Calculated properties

Within WC, Ti4Pt3NiGe4 (P-4m2) is found to have a calculated widest gap near the Fermi level of 0.708 eV and a calculated gap between filled and empty levels of 0.708 eV.
Nb substituting for V in VMo3 (Fm-3m) (1 in 8) was studied in rev-vdW-DF2 (remark: doubtful: it includes the strain energy of another functional's geometry), where its substitution energy equals 0.24 eV.
The (001) surface plane of CdZrF6 (Fm-3m) (12.7 Å slab) was studied in r2SCAN+rVV10, where its surface energy equals 0.39 J/m².
Within LAK, Cu3In (P6_3/mmc) is found to have a density of states within about 0.4 eV of the Fermi level of 0.302 states/eV per atom.
The (110) surface plane of IrCo4Al5 (P4/mmm) (8.1 Å slab) was studied in HSE06, where its work function equals 4.77 eV.
The (110) surface plane of PdAuAgCu (P4mm) (4.0 Å slab) was studied in EAM (force field), where its surface energy equals 1.33 J/m².
In3GaAl4Sb3As5 (Pm) was studied in r2SCAN, where its mean electron effective mass equals 0.08 electron masses.
Within SOGGA, Pb2Sn6Se7S (Cm) (remark: doubtful: it includes the strain energy of another functional's geometry) is found to have a formation energy of -0.45 eV per atom.
ZnIn5As5Sb (Fmm2) (far pair) was studied in r2SCAN, where its lattice constant a equals 8.678 Å, its lattice constant b equals 8.551 Å, its lattice constant c equals 36.69 Å and its shortest distance between the two Zn atoms equals 7.225 Å.
Within r2SCAN, the (001) surface plane of HfFeGe (P4/nmm) (6.2 Å slab) is found to have a mean distance to the nearest neighbour of 2.505 Å, a distance between the film's outermost nuclei of 3.413 Å and a shortest distance between two atoms of 2.461 Å.
Within r2SCAN, CsRbAg6Se4 (Cm) is found to have a volume of 25.9 Å³ per atom.
Within HSE06, the (11-20) surface plane of Sr3Ni3Ga4 (R3m) (10.3 Å slab) is found to have a density of states within about 0.2 eV of the Fermi level of 0.470 states/eV per atom.
Within PBEsol, a neutral lithium vacancy (site 3 of 3) in Li3CuCl4 (R3m) (32-atom supercell, elemental reference states) is found to have a formation energy of 3.08 eV.
A neutral Sn vacancy (4-fold site) in PdAu3In3Sn3 (P3m1) (30-atom cell, from the pure elements) was studied in r2SCAN+rVV10, where its formation energy equals 1.22 eV.
The (11-20) surface plane of Mn4AlC2As (P-6m2) (5.8 Å slab) was studied in r2SCAN (remark: doubtful), where its surface energy equals 1.60 J/m².
Within PET-MAD-S 1.6 (machine-learned potential), Fr2RbLuF6 (Fm-3m) is found to have a lowest optical phonon at the zone centre (negative if imaginary) of 33.77 cm⁻¹.
The (110) surface plane of CuSnSb (F-43m) (6.9 Å slab) was studied in WC, where its work function equals 4.33 eV.
Within HISS, Rh8Co (I4/mmm) (remark: not the ground state) is found to have a net magnetic moment of 0.89 μB per atom.
The (010) surface plane of Al5PAsSb3 (Imm2) (4.2 Å slab) was studied in HSE12, where its calculated band gap equals 1.99 eV.
Y2Cu3AlGa (Cm) was studied in PBEsol, where its longitudinal speed of sound in a polycrystal equals 4.829 km/s, its transverse speed of sound in a polycrystal equals 2.563 km/s and its elastic Debye temperature equals 328.3 K.
Within PBEsol+U, cadmium replacing copper (4-fold site) in Cu3InO6 (Cmmm) (on 1 of 9 sublattice sites) is found to have a density of states within about 0.4 eV of the Fermi level of 0.350 states/eV per atom, a spin polarisation near the Fermi level of -17.61 %, a net spin moment of the cell of 10.92 μB and a largest spin moment on one atom of 0.839 μB.
Within HSE06, manganese replacing aluminum in wurtzite AlN (P6_3mc) (on 1 of 36 sublattice sites) is found to have a lattice constant a of 3.114 Å, a lattice constant c of 4.960 Å, a mean distance from the doped site to its 4 nearest neighbours of 1.962 Å and a change in volume per atom of 0.377 %.
Chlorine replacing fluorine in CsIF6 (R-3) (on 1 of 18 sublattice sites) was studied in r2SCAN, where its calculated widest gap near the Fermi level equals 4.117 eV and its calculated gap between filled and empty levels equals 4.117 eV.
Within r2SCAN+rVV10, a neutral sulfur vacancy in Cs2CoS2F (P-3m1) (24-atom supercell, elemental reference states) (remark: doubtful) is found to have a formation energy of 2.33 eV.
The (110) surface plane of K2Pd3Te4 (Fmmm) (11.4 Å slab) was studied in PBEsol+SOC, where its electron affinity equals 4.17 eV.
Within r2SCAN, the (101) surface of Fe4Pt5Ni4 (I4/m) (10.3 Å film) is found to have a density of states within about 0.2 eV of the Fermi level of 0.677 states/eV per atom, a spin polarisation near the Fermi level of -59.13 % and a largest spin moment on one atom of 3.447 μB.
The (110) surface plane of Y2ZrAs3 (I4/mmm) (5.6 Å slab) was studied in r2SCAN+D3(BJ) (remark: doubtful: it includes the strain energy of another functional's geometry), where its surface energy equals 0.92 J/m².
Within PET-OMat-S (machine-learned potential), indium replacing aluminum in PdAl2 (Fm-3m) (on 1 of 32 sublattice sites) is found to have a substitution energy of 0.67 eV.
A neutral C vacancy (site 1 of 2) in TiTaC (R3m) (24-atom cell, from the pure elements) was studied in r2SCAN, where its formation energy equals 2.77 eV.
Within r2SCAN, the (101) surface plane of Nb2Co (I4/mcm) (9.6 Å slab) is found to have a mean distance to the nearest neighbour of 2.497 Å, a distance between the film's outermost nuclei of 8.121 Å and a shortest distance between two atoms of 2.391 Å.
Within r2SCAN, the (001) surface of AgNO3 (P21212) (10.2 Å film) is found to have an ionization potential of 6.77 eV.
Within HSE06, Ca9In4N (P-1) is found to have a density of states within about 0.4 eV of the Fermi level of 0.546 states/eV per atom.